Computed values

1. ML NbOCl2 (structure type: NbOI2), under +4% biaxial strain, homogeneous polarization switching with fixed lattice constants: DFT (PBEsol) (remark: not checked against measurements) switching barrier 168.71 meV per 8-atom cell
2. an NbOI2-type monolayer of NbOI2, at +2% strain along the metal-oxygen chain axis with the other axis held, uniform polarization reversal at fixed lattice: DFT (r2SCAN) (remark: not checked against measurements) switching barrier 98.44 meV per 8-atom cell